Computed values

[transition-state theory on optB88-vdW//r2SCAN+rVV10] OH-terminated wz-CoO(0001), 5.7 bridge-bonded OH per nm², a model for cobalt's native oxide, reaction [C4H9S]* + HfCl4 → Cl* + [C4H9S]HfCl3 at a full inhibitor layer of butanethiol (bound by BuSH + OH* → C4H9S* + H2O; 5.7 per nm²), less one molecule per cell,, 1.40 nm² cell, gas at 10 Pa (remark: not checked against measurements; from a constrained structure, not a true saddle; the constraint may raise the top; the products lie above the transition state; this method nearly closes the oxide's gap; with estimated vibrations): log10 of the net rate per site in s⁻¹ at 350 °C, ignoring competing reactions = -5.5
[transition-state theory on optB88-vdW//r2SCAN+rVV10] clean Pt(111) surface, reaction C5H4N* + H2O → pyridine + OH* at a full inhibitor layer of pyridine (bound by pyridine → C5H4N* + ½ H2; 4.2 per nm²), 1.67 nm² cell, gas at 10 Pa (remark: r2SCAN+rVV10 missed its lab check on layers' densities and losses; the loss may only thin the layer): log10 of the net rate per site in s⁻¹ at 150 °C, ignoring competing reactions = -15.2, log10 of the net rate per site in s⁻¹ at 250 °C, ignoring competing reactions = -12.1, log10 of the net rate per site in s⁻¹ at 350 °C, ignoring competing reactions = -10.0, log10 of the net rate per site in s⁻¹ at 450 °C, ignoring competing reactions = -8.5
[transition-state theory on optB88-vdW//r2SCAN+rVV10] clean Cu(111) surface, reaction Ru(chd)(CO)3 → Ru(chd)(CO)2* + CO* (Ru(chd)(CO)3 = tricarbonyl(1,3-cyclohexadiene)ruthenium) at a full inhibitor layer of pyridine (bound by pyridine → C5H4N* + ½ H2; 4.7 per nm²), less one molecule per cell,, 1.48 nm² cell, gas at 10 Pa (remark: not checked against measurements; an unconfirmed saddle; the inhibitors move aside, over an unknown barrier; the product can fall back, so it assumes a further step that takes 1 s; with estimated vibrations): log10 of the net rate per site in s⁻¹ at 150 °C, ignoring competing reactions = -27.4, log10 of the net rate per site in s⁻¹ at 250 °C, ignoring competing reactions = -24.9, log10 of the net rate per site in s⁻¹ at 350 °C, ignoring competing reactions = -23.2
[transition-state theory on r2SCAN+rVV10] amorphous MoO3 with 4.1 OH per nm² (a model of molybdenum's native oxide), carrying the product of O-H* + Ru(acac)2(CO)2 → O-Ru(acac)(CO)2* + Hacac, reaction Ru(acac)(CO)2* + H2 → RuH(CO)2* + Hacac, 1.46 nm² cell, gas at 10 Pa (remark: not checked against measurements; a lower path may exist; one patch of a glass that a learned potential made; the precursor's own reaction is doubtful): log10 of the net rate per site in s⁻¹ at 150 °C, ignoring competing reactions = -18.4, log10 of the net rate per site in s⁻¹ at 250 °C, ignoring competing reactions = -14.1, log10 of the net rate per site in s⁻¹ at 350 °C, ignoring competing reactions = -11.1, log10 of the net rate per site in s⁻¹ at 450 °C, ignoring competing reactions = -9.0
[transition-state theory on ωB97M-V//r2SCAN+rVV10] aminated monoclinic HfO2(001) surface with 3.8 NH2 and 3.8 OH groups per nm² (all in bridging sites), reaction [C6H5N]H* + HfCl4 → [C6H5N]HfCl3* + HCl at a full inhibitor layer of aniline (bound by aniline + NH2* → C6H6N* + NH3; 3.8 per nm²), less one molecule per cell,, 1.06 nm² cell, gas at 10 Pa (remark: not checked against measurements; from a constrained structure, not a true saddle; the slab has a lower form; the true top may be higher; with estimated vibrations): log10 of the net rate per site in s⁻¹ at 150 °C, ignoring competing reactions = -5.7, log10 of the net rate per site in s⁻¹ at 250 °C, ignoring competing reactions = -2.1, log10 of the net rate per site in s⁻¹ at 350 °C, ignoring competing reactions = 0.3
[transition-state theory on optB88-vdW//r2SCAN+rVV10] amorphous WO3, OH coverage 4.1 nm⁻² (native WOx model), reaction O-H* + Ru(PhEt)(Et-chd) → O-Ru(PhEt)(Et-chd·H)* (Ru(PhEt)(Et-chd) = (1-ethyl-1,4-cyclohexadiene)(ethylbenzene)ruthenium), 1.46 nm² cell, gas at 10 Pa (remark: r2SCAN+rVV10 missed its lab check on sticking probabilities; a higher saddle may lie on the way; a lower path may exist; an electron probably moves on adsorption; an upper limit; crowded by its periodic images; one patch of a glass that a learned potential made; the adsorbed molecule is an ion; the product can fall back, so it assumes a further step that takes 1 s; with estimated vibrations): log10 of the net rate per site in s⁻¹ at 150 °C, ignoring competing reactions = -2.0, log10 of the net rate per site in s⁻¹ at 250 °C, ignoring competing reactions = -0.3, log10 of the net rate per site in s⁻¹ at 350 °C, ignoring competing reactions = -0.9, log10 of the net rate per site in s⁻¹ at 450 °C, ignoring competing reactions = -2.7
[transition-state theory on r2SCAN+rVV10] β-Si3N4(0001) with Cl and NH coverages of 6.0 and 6.0 nm⁻², reaction Cl* + Hf(NEtMe)4 → NEtMe* + HfCl(NEtMe)3 (Hf(NEtMe)4 = tetrakis(ethylmethylamido)hafnium), 1.50 nm² cell, gas at 10 Pa (remark: this method missed its lab check on sticking probabilities): log10 of the net rate per site in s⁻¹ at 150 °C, ignoring competing reactions = -29.0, log10 of the net rate per site in s⁻¹ at 250 °C, ignoring competing reactions = -24.7, log10 of the net rate per site in s⁻¹ at 350 °C, ignoring competing reactions = -21.7, log10 of the net rate per site in s⁻¹ at 450 °C, ignoring competing reactions = -19.6
[transition-state theory on optB88-vdW//r2SCAN+rVV10] Si(100)-(2×1) with one Si–NH2 and one Si–H per dimer and all Si–NH2 sites along the same edge of the row, reaction Mo(CO)6 → Mo(CO)5* + CO, 1.18 nm² cell, gas at 10 Pa (remark: r2SCAN+rVV10 missed its lab check on sticking probabilities): log10 of the net rate per site in s⁻¹ at 150 °C, ignoring competing reactions = -9.3, log10 of the net rate per site in s⁻¹ at 250 °C, ignoring competing reactions = -7.6, log10 of the net rate per site in s⁻¹ at 350 °C, ignoring competing reactions = -6.4, log10 of the net rate per site in s⁻¹ at 450 °C, ignoring competing reactions = -5.5
[transition-state theory on optB88-vdW//r2SCAN+rVV10] clean TiN(100), reaction RuCpEt(CO)2 → Ru(C5H5)(CO)2* + Et* (RuCpEt(CO)2 = dicarbonyl(cyclopentadienyl)(ethyl)ruthenium) at a full inhibitor layer of aniline (bound by aniline → C6H6N* + ½ H2; 4.5 per nm²), 1.78 nm² cell, gas at 10 Pa (remark: not checked against measurements; from a constrained structure, not a true saddle; the final products' energy is unknown; the inhibitors move aside, over an unknown barrier; with estimated vibrations): log10 of the net rate per site in s⁻¹ at 150 °C, ignoring competing reactions = -46.4, log10 of the net rate per site in s⁻¹ at 250 °C, ignoring competing reactions = -37.6, log10 of the net rate per site in s⁻¹ at 350 °C, ignoring competing reactions = -31.6
[transition-state theory on optB88-vdW//r2SCAN+rVV10] a-SiO2 with a surface OH coverage of 4.1 per nm², reaction O-[C3H9Si]* + GaCl3 → O-GaCl2* + [C3H9Si]Cl at a full inhibitor layer of (dimethylamino)trimethylsilane (bound by SiMe3(NMe2) + H* → SiC3H9* + C2H7N; 2.8 per nm²), less one molecule per cell,, 1.45 nm² cell, gas at 10 Pa (remark: not checked against measurements; one patch of a glass that a learned potential made; the slab has a lower form; with estimated vibrations): log10 of the net rate per site in s⁻¹ at 150 °C, ignoring competing reactions = -6.2, log10 of the net rate per site in s⁻¹ at 250 °C, ignoring competing reactions = -5.1, log10 of the net rate per site in s⁻¹ at 350 °C, ignoring competing reactions = -4.4
[transition-state theory on optB88-vdW//r2SCAN+rVV10] Mo(110), with half a layer of O in threefold hollows (2×1), reaction MoO2Cl2 → MoO2Cl* + Cl* at a full inhibitor layer of butanethiol (bound by BuSH → C4H9S* + ½ H2; 5.0 per nm²), 1.82 nm² cell, gas at 10 Pa (remark: not checked against measurements; from a constrained structure, not a true saddle; the inhibitors move aside, over an unknown barrier; the product can fall back, so it assumes a further step that takes 1 s; the top may be a constrained point on the way into the layer; with estimated vibrations): log10 of the net rate per site in s⁻¹ at 250 °C, ignoring competing reactions = -16.5, log10 of the net rate per site in s⁻¹ at 400 °C, ignoring competing reactions = -16.1, log10 of the net rate per site in s⁻¹ at 550 °C, ignoring competing reactions = -15.8
[transition-state theory on HSE06-D3(BJ)//r2SCAN+rVV10] amorphous TiO2 with 4.1 OH per nm², reaction O-H* + TiCl4 → O-TiCl3* + HCl at a full inhibitor layer of acetylacetone (enol) (bound by Hacac + OH* → C5H7O2* + H2O; 2.0 per nm²), 1.46 nm² cell, gas at 10 Pa (remark: not checked against measurements; from a constrained structure, not a true saddle; one patch of a glass that a learned potential made; the products lie above the transition state; with estimated vibrations): log10 of the net rate per site in s⁻¹ at 150 °C, ignoring competing reactions = 4.2, log10 of the net rate per site in s⁻¹ at 250 °C, ignoring competing reactions = 4.2, log10 of the net rate per site in s⁻¹ at 350 °C, ignoring competing reactions = 4.2
[transition-state theory on rev-vdW-DF2//r2SCAN+rVV10] amorphous Si2N2O with 1.7 NH2, 3.4 OH and 3.4 NH per nm², reaction N-H* + Ru(PhEt)(Et-chd) → N-Ru(PhEt)(Et-chd·H)* (Ru(PhEt)(Et-chd) = (1-ethyl-1,4-cyclohexadiene)(ethylbenzene)ruthenium), 1.18 nm² cell, gas at 10 Pa (remark: this method missed its lab check on sticking probabilities; a lower path may exist; its edge-sharing tetrahedra may be unusually reactive; one patch of a glass that a learned potential made; the product can fall back, so it assumes a further step that takes 1 s; the slab has a lower form; with estimated vibrations): log10 of the net rate per site in s⁻¹ at 150 °C, ignoring competing reactions = -23.2, log10 of the net rate per site in s⁻¹ at 250 °C, ignoring competing reactions = -21.8, log10 of the net rate per site in s⁻¹ at 350 °C, ignoring competing reactions = -20.9, log10 of the net rate per site in s⁻¹ at 450 °C, ignoring competing reactions = -20.3
[transition-state theory on r2SCAN+rVV10] bare CoSi2(111) slab with a Si-Co-Si top trilayer, reaction MoCl5 → MoCl4* + Cl* at a full inhibitor layer of (dimethylamino)trimethylsilane (bound by SiMe3(NMe2) → SiC5H14N* + H*; 2.7 per nm²), 1.10 nm² cell, gas at 10 Pa (remark: not checked against measurements; from a constrained structure, not a true saddle; includes a rearrangement of the surface; other bonds change too; the adsorbed precursor is ionized, so this holds only at about one per cell; the inhibitors move aside, over an unknown barrier; the product can fall back, so it assumes a further step that takes 1 s; the top may be a constrained point on the way into the layer; with estimated vibrations): log10 of the net rate per site in s⁻¹ at 250 °C, ignoring competing reactions = 4.1, log10 of the net rate per site in s⁻¹ at 400 °C, ignoring competing reactions = 3.7, log10 of the net rate per site in s⁻¹ at 550 °C, ignoring competing reactions = 0.7
[transition-state theory on r2SCAN+rVV10] clean Ru(0001) surface, reaction Ru(acac)2(CO)2 → Ru(acac)2(CO)* + CO* (Ru(acac)2(CO)2 = bis(acetylacetonato)dicarbonylruthenium) at a full inhibitor layer of butanethiol (bound by BuSH → C4H9S* + ½ H2; 5.7 per nm²), less one molecule per cell,, 1.57 nm² cell, gas at 10 Pa (remark: not checked against measurements; a higher saddle may lie on the way; a product has no bond to the surface, and might desorb; from a constrained structure, not a true saddle; other bonds change too; the inhibitors move aside, over an unknown barrier; the product can fall back, so it assumes a further step that takes 1 s; with estimated vibrations): log10 of the net rate per site in s⁻¹ at 150 °C, ignoring competing reactions = -33.2, log10 of the net rate per site in s⁻¹ at 250 °C, ignoring competing reactions = -29.9, log10 of the net rate per site in s⁻¹ at 350 °C, ignoring competing reactions = -27.6
[transition-state theory on rev-vdW-DF2//r2SCAN+rVV10] clean Co(0001) surface, reaction Ru(EtCp)2 → C14H17Ru* + H* (by C-H scission; Ru(EtCp)2 = bis(ethylcyclopentadienyl)ruthenium) at a full inhibitor layer of butylphosphonic acid (bound by BuPO3H2 → PC4H10O3* + ½ H2; 5.4 per nm²), less one molecule per cell,, 1.47 nm² cell, gas at 10 Pa (remark: not checked against measurements; assumes that the H is carried off; with estimated vibrations): log10 of the net rate per site in s⁻¹ at 150 °C, ignoring competing reactions = -21.6, log10 of the net rate per site in s⁻¹ at 250 °C, ignoring competing reactions = -17.8, log10 of the net rate per site in s⁻¹ at 350 °C, ignoring competing reactions = -15.1